Computed values

Formula; Case; Theory; Remark; log10 of the ratio of the uptake rate on Ru(0001) to that on SiO2 at 150 °C; log10 of the ratio of the uptake rate on Ru(0001) to that on SiO2 at 350 °C
Ru(0001) (clean) vs. a-SiO2 (4.1 OH nm⁻²); "initial uptake of (ethylcyclopentadienyl)(pyrrolyl)ruthenium after the inhibitor acetylacetone (enol) (100 Pa; a full layer wherever it stays), precursor partial pressure 10 Pa"; transition-state theory on optB88-vdW//r2SCAN+rVV10 (no better than guessing on published processes); "r2SCAN+rVV10 missed its lab check on sticking probabilities; first steps on ideal surfaces, not a film's selectivity; one patch of a glass that a learned potential made; the slab has a lower form; this approach missed its lab check on selectivity; uptake on Ru(0001) is rough; uptake on SiO2 is rough"; -16.3; -10.7